Computed values

monoclinic Ga₂O₃, +2% biaxial strain in the (001) plane, other dimensions held / LDA / elastic strain energy: 10.46 meV atom⁻¹ / avg. in-plane stress (+ = tension): 7.827 GPa
GaAl3P2Bi2 (space group R3m), +1.5% biaxial strain in the (0001) plane / SG4 / elastic strain energy: 3.616 meV atom⁻¹ / avg. in-plane stress (+ = tension): 1.504 GPa
MgSe (space group #136), +1.6% biaxial strain in the (100) plane / PBEsol+D4 / elastic strain energy: -1.796 meV atom⁻¹ / avg. in-plane stress (+ = tension): 0.005 GPa
CdB₂O₄ (space group #66), -0.8% uniaxial strain along [100] / r²SCAN+D3(BJ)-ATM / elastic strain energy: 0.883 meV atom⁻¹ / σ (uniaxial, tension positive): -3.796 GPa
cinnabar-type HgTe, -1% biaxial strain in the (11-20) plane / PET-OMAD-S (machine-learned potential) / elastic strain energy: 1.105 meV atom⁻¹ / avg. in-plane stress (+ = tension): -0.579 GPa
Si2CSn (space group Fmm2), +3.6% biaxial strain in the (001) plane / r²SCAN / elastic strain energy: 30.15 meV atom⁻¹ / avg. in-plane stress (+ = tension): 6.866 GPa
Mn₂CoIn (space group #216), -1.5% biaxial strain in the (111) plane, other dimensions held / CHGNet 0.3.0 (machine-learned potential) (remark: not the ground state) / elastic strain energy: 5.075 meV atom⁻¹ / avg. in-plane stress (+ = tension): -3.695 GPa
Al₂BP₃ (space group #156), -1.5% biaxial strain in the (0001) plane / vdW-DF-cx / elastic strain energy: 4.980 meV atom⁻¹ / avg. in-plane stress (+ = tension): -3.053 GPa
A15 Nb3Si (space group Pm-3n), +2% biaxial strain in the (001) plane / PET-OMAD-S (machine-learned potential) / elastic strain energy: 11.93 meV atom⁻¹ / avg. in-plane stress (+ = tension): 5.763 GPa
TiMo₃S₂Se₆ (space group #156), -4.5% biaxial strain in the (0001) plane / GFN1-xTB (tight binding) (remark: doubtful: it relaxed to a cell whose proportions differ from the given one's by over 8%) / elastic strain energy: 40.11 meV atom⁻¹ / avg. in-plane stress (+ = tension): -7.906 GPa
eta-AuSn₄ (space group #68), -1.6% biaxial strain in the (010) plane / HISS+SOC (remark: doubtful) / elastic strain energy: 3.805 meV atom⁻¹
In₃GaAs₄ (space group #115), +1.5% biaxial strain in the (110) plane / LDA / elastic strain energy: 2.899 meV atom⁻¹ / avg. in-plane stress (+ = tension): 1.186 GPa
Mg₃SSe₂ (space group #71), +2% biaxial strain in the (001) plane / r²SCAN / elastic strain energy: 7.198 meV atom⁻¹ / avg. in-plane stress (+ = tension): 2.934 GPa
RuSn₂ (space group #140), -2% biaxial strain in the (110) plane / PET-OMAD-S (machine-learned potential) / elastic strain energy: 11.45 meV atom⁻¹ / avg. in-plane stress (+ = tension): -4.999 GPa
ScInAl2N4 (space group C2/m), -1% biaxial strain in the (001) plane / r²SCAN / elastic strain energy: 3.087 meV atom⁻¹ / avg. in-plane stress (+ = tension): -4.697 GPa
LiTlS (space group #156), +1.12% shear strain between [0001] and [1-100] / r²SCAN / elastic strain energy: 0.025 meV atom⁻¹ / shearing stress: 0.025 GPa